First-principles data

- CH3-precovered (7.1 nm⁻²), Al-terminated Al3Ti(110) with adsorbed TiF4, 1.4 nm² cell: rev-vdW-DF2 (remark: the surface itself rearranges; the layer rearranges into a lower form than its reference; an adsorbed state may be short-lived; the layer has a lower arrangement that the search missed; the search may have missed a lower arrangement of the layer; the layer is metastable) shortest bond from adsorbate Ti to surface Ti 2.71 Å, shortest Ti-Al distance (adsorbate Ti, surface Al) 2.78 Å, shortest F-Al distance (adsorbate F, surface Al) 1.82 Å, longest Ti-F bond length in the adsorbate 2.04 Å